- single Ir atom on unsupported graphene with one V_C point defect, at the site where it adsorbs: r2SCAN+rVV10 (remark: this method missed its lab check) distance from the sheet's mid-plane 1.29 Å
- amorphous form of Ga2O3, O atom (bonded to 4 Ga; 3.74 Å from the defect) at an O vacancy holding two H (charge +2; as one H on metal and a hydroxyl; the missing O was bonded to 3 Ga; nearest metals Ga at 1.8 Å, Ga at 1.8 Å, Ga at 2.6 Å, Ga at 3.1 Å and Ga at 3.5 Å): r2SCAN (remark: such values missed their lab check; a learned potential made the glass; the sign means little, as η is near 1) quadrupole coupling C_Q of ¹⁷O 2.79 MHz, field-gradient asymmetry η 0.94
- a-Ga-Zn-O (cation ratio Ga:Zn = 1:5), Ga atom (bonded to 4 O at 1.83 to 1.90 Å) (the lower in coupling of 2 such), melt-quench model no. 2, without defects: HSE06 on r2SCAN geometries (remark: such values missed their lab check; a learned potential made the glass; the sign means little, as η is near 1) quadrupole coupling C_Q of ⁷¹Ga -11.4 MHz
- 4H-SiC (space group P63mc), Mg on Si's site next to a vacancy of Si, 4H polytype, charge +1, spin 3/2, on the quasi-cubic site of Si and the quasi-cubic site of Si, about C1 symmetry: PBEsol on HSE06 geometries (remark: a state with opposed spins is lower; the ground state is unsure) net spin on all the C atoms 2.71 electrons, net spin on all the Mg atoms 0.05 electrons, net spin on all the Si atoms 0.25 electrons
- aqueous reaction with reactants HF and SiH2(NH2)(NHSiH3) and products SiH2F(NH2) and SiH3(NH2), pure water as a continuum only, non-dissociated solutes at 1 mol/L: r2SCAN-D4/SMD//B3LYP-D4 (remark: checked against only a few measurements; the continuum hydrates HF too weakly) Gibbs energy of reaction at 25 °C -81.6 kJ/mol
- gaseous Ni(tmeda)(HCOO)Cl, tmeda: tetramethylethylenediamine: ωB97X-V dipole moment 7.70 D
- electron-induced cleavage of a free IrF2(OH) molecule into neutral IrF2, the OH⁺ fragment ion and 2 outgoing electrons: ωB97M-V//ωB97X-D3(BJ) (remark: not checked against measurements) thermochemical threshold energy at 0 K 15.41 eV
- a Si dangling bond (backed by three N) near the interface of SiO2 on Si3N4, 6.8 Å into the amorphous Si3N4 from interface 1: HSE06 (remark: one site in one model; a nearby site is lower; a lower state of another sort isn't counted; this method missed its lab check) effective correlation energy U (charge 0) -0.41 eV
- Ba-substituted m-phase Hf0.5Zr0.5O2 (P21/c) with a Ba cation fraction of 6.25% and a compensating O-vacancy fraction of 3.12%, epitaxially strained to the (001) plane of the polar phase at +2% biaxial strain, in its own lowest-energy orientation, single Hf15Zr15Ba2O62 SQS: r2SCAN+rVV10 (remark: not checked against measurements) shortest edge of the pseudocubic cell 5.136 Å, middle edge of the pseudocubic cell 5.148 Å, longest edge of the pseudocubic cell 5.403 Å
- P42/nmc Hf0.5Zr0.5O2 containing 1.56% uncompensated V_O per O site, epitaxially strained to the (001) plane of the polar phase at -2% biaxial strain, in its own lowest-energy orientation, single Hf16Zr16O63 SQS: r2SCAN+rVV10 mean Bader charge of Hf 2.73 e, mean Bader charge of Zr 2.62 e, mean Bader charge of O -1.36 e
- hydrogenated amorphous silicon nitride (a-SiN:H, 20 at.% H, Si44N62H26 supercell), reaction Si-H + NH3 → Si-NH2 + H2 of one molecule with one Si-H bond, at one 1.49 Å bond picked for a low product, with the attacked Si bonded to 1 H and 3 N, and the leaving H to 1 Si, before the molecule comes: r2SCAN+rVV10 (remark: the glass is a bond-switching model) Bader charge of the attacked Si 2.99 e, Bader charge of the leaving H -0.68 e
- HCN(ads) → CH(ads) + N(ads) on Ru(0001) at a N precoverage of 5.9 nm⁻², surface cell area 1.02 nm²: optB88-vdW//rev-vdW-DF2 (remark: the same calculation in rev-vdW-DF2 missed its lab check on clean surfaces' barriers; the barrier may be too high, as the path starts above the reactants' lowest state) activation barrier from the adsorbed reactant 1.22 eV, reverse activation barrier from the separately adsorbed products 1.51 eV, energy of the transition state less that on the clean surface, both relative to the gas 1.39 eV
- single Cu adatom on TiN(111), with a full layer of O in the places of the next N, and H on one O in three: transition-state theory on rev-vdW-DF2 with r2SCAN+rVV10's prefactor (remark: the same calculation in r2SCAN+rVV10 missed its lab check on barriers; the adatom is only metastable, as it can react with the surface; an idealized termination) rate per path of hopping in the easiest direction (25 °C) 1.2e+11 s⁻¹, rate per path of hopping in the easiest direction (100 °C) 2.7e+11 s⁻¹
- hexagonal InN (space group No. 186), pure screw threading dislocation with b = [0001], Burgers vector [0001], line along [0001], core structure: double 6 ring, with its middle columns unbonded, dipole array with cores 21 Å apart: r2SCAN (remark: not checked against measurements; the cell has little or no gap, so it may not be converged) shortest In-N bond (at the core) 2.04 Å, longest In-N bond (at the core) 2.40 Å
- hydroxylated MgO(111), with 13.1 bridging OH per nm², band of the O-H stretch of weakly hydrogen-bonded OH bonded to Hf and three Mg (2 modes per cell) at the reacting site after the step O-H* + HfCl4 → O-HfCl3* + HCl, 0.9 nm² cell: rev-vdW-DF2 (remark: not checked against measurements; the product may have lower forms) infrared intensity (per cell, field normal to the surface) 1.4 km/mol
- aqueous [AgCl(OH)]⁻, linear, singlet: B3LYP-D4/C-PCM with no outer waters bond length from Ag to Cl 2.363 Å, bond length from Ag to hydroxide 2.094 Å
- hydroxylated (0001) surface of α-quartz SiO2 with 9.7 geminal silanol groups nm⁻², etch step (*O)SiF3 + HF(g) → *OH + SiF4(g) (HF breaking the last Si-O back bond; once the site has reacted with 1 HF), 1.44 nm² surface cell: transition-state theory on ωB97M-V//r2SCAN+rVV10 with a CCSD(T) cluster correction (remark: r2SCAN+rVV10 missed its lab check on barriers; a higher saddle may lie on the way) log10 of the rate of crossing the barrier in s⁻¹ (from the gas at 1 Torr, per free site, 25 °C) -18.5, log10 of the rate of crossing the barrier in s⁻¹ (from the gas at 1 Torr, per free site, 250 °C) -10.0, log10 of the rate of crossing the barrier in s⁻¹ (from the gas at 1 Torr, per free site, 600 °C) -5.3, log10 of the rate constant of crossing the barrier in s⁻¹ (from the adsorbed state, 25 °C) -15.0, log10 of the rate constant of crossing the barrier in s⁻¹ (from the adsorbed state, 250 °C) -3.6, log10 of the rate constant of crossing the barrier in s⁻¹ (from the adsorbed state, 600 °C) 2.5
- tetragonal (P42/nmc) HfO2 doped with 12.5 at.% Ti (cation basis), σ = 0, single SQS configuration, Hf28Ti4O64: HSE06 (remark: not checked against measurements; the tetragonal cell is distorted, and is tetragonal only on average) shortest edge of the pseudocubic cell 5.033 Å, middle edge of the pseudocubic cell 5.053 Å, longest edge of the pseudocubic cell 5.245 Å
- antiparallel bilayer of WS2 on MoS2 in AbA AcA stacking, stacking sequence read from the bottom up, capital letters denote anions, lattice-matched by strain: HSE06-D3(BJ) on r2SCAN+rVV10 geometries (remark: not checked against measurements) electrostatic potential step (vacuum above minus below) 8.6 mV
- polar orthorhombic HfO2 (space group 29) with cation-site Mg at 9.38% and compensating O vacancies on 4.69% of the O sublattice, unstressed, one Hf29Mg3O61 special quasi-random structure, single-domain, long axis labelled 1, positive 3 along the polarization relative to the fluorite parent phase: r2SCAN (remark: not checked against measurements) elastic constant C44 67 GPa, elastic constant C55 64 GPa, elastic constant C66 93 GPa
- amorphous InGaZnO4 quenched at 270 K/ps, Zn atom (bonded to 4 O at 1.86 to 2.09 Å), melt-quench model no. 7, without defects: LAK on r2SCAN geometries (remark: such values missed their lab check; a learned potential made the glass) quadrupole coupling C_Q of ⁶⁷Zn -26.0 MHz
- Sc (single atom) / free-standing pristine 1L 1T-PtSe2, saddle-point geometry for through-sheet diffusion: r2SCAN+rVV10 distance from the sheet's mid-plane 1.33 Å, Bader charge of Sc 1.67 e, shortest Sc-Se distance 2.52 Å, shortest Sc-Pt distance 2.55 Å, deformation energy of the sheet 3.09 eV
- F⁻ + Si(GeH3)F2⁺ ion-pair channel of gas-phase Si(GeH3)F3 under electron impact: B2GP-PLYP-D3(BJ)//ωB97X-D3(BJ) (remark: not checked against measurements) thermochemical threshold energy at 0 K 10.79 eV
- In/Y co-substituted wurtzite AlN with cation-site fractions of 16.7% In and 16.7% Y, σ = 0, single SQS configuration, Al32In8Y8N48: HSE06 static permittivity perpendicular to c (at fixed strain) 9.52, static permittivity along c (at fixed strain) 11.56
- slab of Si(110) whose top-layer atoms are each capped with one F, etch step (*Si)(*SiF)2SiF + H2O(g) + H2O(g) → (*Si)(*SiF)2Si(OH) + HF(g) + H2O(g) (H2O replacing F, with a second H2O as the proton's relay), 1.25 nm² surface cell: HSE06-D3(BJ)//r2SCAN+rVV10 (remark: its k-points omit Γ, so the gap may be too wide) lowest unoccupied level of the slab (after the step, with any gaseous product gone, relative to vacuum) -4.84 eV
- gas-phase reaction WF5Cl → WF4Cl + F: a collision-limit estimate on ωB97M-V//PBE0-D3(BJ) (remark: not checked against measurements) log10 of an upper bound on the high-pressure rate constant in s⁻¹ (200 °C) -30.1, log10 of an upper bound on the high-pressure rate constant in s⁻¹ (300 °C) -21.7, log10 of an upper bound on the high-pressure rate constant in s⁻¹ (400 °C) -15.8
- gas-phase reaction Si(CH3)3(OCH3) + cyclo[OSiH2OSiH2] → Si(CH3)3(OSiH2OSiH2OCH3), second reactant: a molecular model of a siloxane ring of two Si; surface modeled: silica: transition-state theory with Eckart tunneling on ωB97M-V//ωB97X-D3(BJ) (remark: not checked against measurements) log10 of the rate constant in cm³ molecule⁻¹ s⁻¹ (100 °C, high-pressure limit) -19.9, log10 of the rate constant in cm³ molecule⁻¹ s⁻¹ (200 °C, high-pressure limit) -19.1, log10 of the rate constant in cm³ molecule⁻¹ s⁻¹ (300 °C, high-pressure limit) -18.5, log10 of the rate constant in cm³ molecule⁻¹ s⁻¹ (400 °C, high-pressure limit) -18.1
- an isolated pair of neutral Cu and Ta atoms, lowest electronic state found, head-on collision, by centre-of-mass energy: scalar-relativistic MP2 (remark: not checked against measurements; lacks spin-orbit coupling, which matters here) distance of closest approach (at 1 eV) 1.843 Å, distance of closest approach (at 3 eV) 1.726 Å, distance of closest approach (at 10 eV) 1.524 Å
- amorphous form of In2O3, H atom (neighbours In at 1.79 Å (which has 5 O), In at 1.86 Å (4 O); nearest O at 2.31 and 2.59 Å) at interstitial H (charge -1; as H on metal; nearest metals In at 1.8 Å, In at 1.9 Å, In at 2.8 Å, In at 2.9 Å and In at 3.5 Å): LAK on r2SCAN geometries (remark: such values missed their lab check, which had only other elements; a learned potential made the glass; usually not the lowest form at this charge) quadrupole coupling C_Q of ²H 0.081 MHz, field-gradient asymmetry η 0.13
- polar orthorhombic Hf0.5Zr0.5O2 whose cation sites are 3.12% Al and 3.12% Y, with 1.56% of the O sites vacant to compensate, σ = 0, Hf15Zr15AlYO63 SQS (one configuration), homogeneous P reversal through Pbcm, O anions traversing the metal planes: LDA (remark: the same calculation in r2SCAN+rVV10 missed its lab check; real films switch at far lower fields) intrinsic coercive field from the path's steepest slope (forward) 15.0 MV/cm, intrinsic coercive field from the path's steepest slope (backward) 14.6 MV/cm
- a-In-Ga-O (cation ratio In:Ga = 1:2), O atom (bonded to 2 In and 2 Ga; to 2 In and 1 Ga without the defect; 3.79 Å from the defect) at interstitial H (charge -1; as a hydroxyl; nearest metals Ga at 2.3 Å, Ga at 2.5 Å, In at 2.7 Å, Ga at 2.9 Å and In at 3.1 Å): r2SCAN (remark: not checked against measurements; a learned potential made the glass; metals trap two of the electrons, and in HSE06 such forms are almost never as stable as charge +1; without the cell's charged background, about 0.2 eV higher per unit of positive charge; with the core hole its sign may differ) initial-state O 1s binding-energy shift (relative to its element's mean in the defect-free film) 0.57 eV, initial-state O 1s binding-energy shift (relative to the same atom without the defect) 0.56 eV
- gaseous Rh(CH3O)Cl2: ωB97M-V//ωB97X-D3(BJ) ground-state spin multiplicity 1